DFT results

Within r2SCAN, ScAsS (Pnma) (temperature: 300) is found to have a share of the heat-carrying phonons' scattering that is by four-phonon collisions at 300 K by the Boltzmann equation in r2SCAN of 13.8 % and a free path beyond which half of the heat is carried at 300 K by the Boltzmann equation in r2SCAN of 15.2 nm. Within r2SCAN, AcBi (Fm-3m) (temperature: 300) is found to have a share of the heat-carrying phonons' scattering that is by four-phonon collisions at 300 K by the Boltzmann equation in r2SCAN of 22.0 % and a free path beyond which half of the heat is carried at 300 K by the Boltzmann equation in r2SCAN of 54.3 nm. Within r2SCAN, Ga5La3O12 (No. 230) is found to have a share of the heat-carrying phonons' scattering that is by four-phonon collisions at 300 K by the Boltzmann equation in r2SCAN of 3.2 %. Within r2SCAN, Sc3AsTe3 (I4132) (temperature: 300) is found to have a share of the heat-carrying phonons' scattering that is by four-phonon collisions at 300 K by the Boltzmann equation in r2SCAN of 4.6 % and a free path beyond which half of the heat is carried at 300 K by the Boltzmann equation in r2SCAN of 103.4 nm. AsCuGeTe (No. 29) (temperature: 300) was studied in r2SCAN+rVV10, where its share of the heat-carrying phonons' scattering that is by four-phonon collisions at 300 K by the Boltzmann equation in r2SCAN equals 12.2 % and its free path beyond which half of the heat is carried at 300 K by the Boltzmann equation in r2SCAN equals 105.4 nm. Within r2SCAN+D4, Te5Y2 (No. 63) is found to have a share of the heat-carrying phonons' scattering that is by four-phonon collisions at 300 K by the Boltzmann equation in r2SCAN of 11.0 % and a free path beyond which half of the heat is carried at 300 K by the Boltzmann equation in r2SCAN of 8.6 nm. Within r2SCAN, InMoO3 (P-1) (temperature: 300) is found to have a share of the heat-carrying phonons' scattering that is by four-phonon collisions at 300 K by the Boltzmann equation in r2SCAN of 9.5 % and a free path beyond which half of the heat is carried at 300 K by the Boltzmann equation in r2SCAN of 28.0 nm. CaAl2O4 (P21/c) (temperature: 300) was studied in r2SCAN, where its share of the heat-carrying phonons' scattering that is by four-phonon collisions at 300 K by the Boltzmann equation in r2SCAN equals 13.7 % and its free path beyond which half of the heat is carried at 300 K by the Boltzmann equation in r2SCAN equals 17.0 nm. Within r2SCAN+rVV10, SiTeY2 (No. 141) (temperature: 300, grain: 20) is found to have a share of the heat-carrying phonons' scattering that is by four-phonon collisions at 300 K by the Boltzmann equation in r2SCAN of 9.7 % and a free path beyond which half of the heat is carried at 300 K by the Boltzmann equation in r2SCAN of 44.0 nm. Within r2SCAN, CuHgInTe3 (No. 20) (temperature: 300) is found to have a share of the heat-carrying phonons' scattering that is by four-phonon collisions at 300 K by the Boltzmann equation in r2SCAN of 27.5 % and a free path beyond which half of the heat is carried at 300 K by the Boltzmann equation in r2SCAN of 36.1 nm. Within r2SCAN, La2OSn (No. 63) (temperature: 300) is found to have a share of the heat-carrying phonons' scattering that is by four-phonon collisions at 300 K by the Boltzmann equation in r2SCAN of 10.7 % and a free path beyond which half of the heat is carried at 300 K by the Boltzmann equation in r2SCAN of 22.6 nm. Within r2SCAN+rVV10, 1T-VCl2 (P-3m1) (temperature: 300) is found to have a share of the heat-carrying phonons' scattering that is by four-phonon collisions at 300 K by the Boltzmann equation in r2SCAN of 23.0 % and a free path beyond which half of the heat is carried at 300 K by the Boltzmann equation in r2SCAN of 32.4 nm. O6VY3 (No. 36) (temperature: 300) was studied in r2SCAN, where its share of the heat-carrying phonons' scattering that is by four-phonon collisions at 300 K by the Boltzmann equation in r2SCAN equals 4.7 % and its free path beyond which half of the heat is carried at 300 K by the Boltzmann equation in r2SCAN equals 40.0 nm. Within r2SCAN+D3, Cl6VZr (No. 163) (temperature: 300) is found to have a share of the heat-carrying phonons' scattering that is by four-phonon collisions at 300 K by the Boltzmann equation in r2SCAN of 11.5 % and a free path beyond which half of the heat is carried at 300 K by the Boltzmann equation in r2SCAN of 17.1 nm. Ti5Al2CN2 (R3m) (temperature: 300) was studied in r2SCAN, where its share of the heat-carrying phonons' scattering that is by four-phonon collisions at 300 K by the Boltzmann equation in r2SCAN equals 8.8 % and its free path beyond which half of the heat is carried at 300 K by the Boltzmann equation in r2SCAN equals 44.5 nm.